Computed values

With HLE17, we obtain for BiAlTe<sub>3</sub> [P2<sub>1</sub>/m, no. 11] a calculated minimum direct band gap of 0.594 eV.
With MS0, we obtain for SrSnS<sub>3</sub> [R-3, no. 148] a calculated minimum direct band gap of 2.372 eV.
Calculations on the Mg<sub>5</sub>CdS<sub>6</sub> (0 1 0) surface [C2/m, no. 12] (film thickness 16.6 Å) with PBEsol yield a calculated minimum direct band gap of 1.391 eV.
Calculations on the (010) surface of CdSbO2Cl [P21/m] (12.0 Å film) with HISS+SOC yield a calculated minimum direct band gap of 4.004 eV.